formula, system, theory, remark, reverse barrier height measured from the adsorbed product state [eV]
low-cristobalite SiO2(101) carrying 4.9 single silanol (≡Si–OH) sites per nm², "etch step (*CH2)SiF3 + HF(g) + NH3(g) → *CH3 + NH3(g) + SiF4(g) (HF breaking the last Si-C back bond, with NH3 as the proton's relay), in-plane cell area of 1.63 nm²", rev-vdW-DF2//r²SCAN+rVV10, r2SCAN+rVV10 missed its lab check on barriers; a barrierless path may exist; a higher saddle may lie on the way; the saddle covers only a later part of the step; the saddle covers only part of the step, 1.47